Q: What does r²SCAN give for neutral S on the Pb site in SnPbS2 (Amm2) (24 atoms/cell)?
A: The net spin moment of the cell is 2 μB and the largest spin moment on one atom is 0.624 μB.

Q: What does MACE-MPA-0 (machine-learned potential) give for FeCoO2 (P4/mmm) (remark: not the ground state)?
A: The bulk modulus is 178 GPa.

Q: What does GGA-PBE give for the (100) surface of Ni2PI (Pmn21) (7.0 Å film)?
A: The mean distance to the nearest neighbour is 2.258 Å, the distance between the film's outermost nuclei is 5.718 Å and the shortest distance between two atoms is 2.133 Å.

Q: What does GGA-PBEsol give for the (110) facet of ordered Zr0.5Ti0.5Si2 (F222) (4.2 Å thick film)?
A: The surface energy is 2.01 J/m².